Computed values

According to r2SCAN+rVV10, Ca3MoO6 [R-3] has a conduction-band effective mass of 1.79 m_e.